Formula	System	Functional	Mean separation of the defect's magnesium atom from 6 neighbouring oxygen atoms [Å]	net μ_spin [μB]
bixbyite In₂O₃	Mg substituting for In (Mg(In)), charge state -1, S₆ symmetry	r2SCAN meta-GGA	2.145	0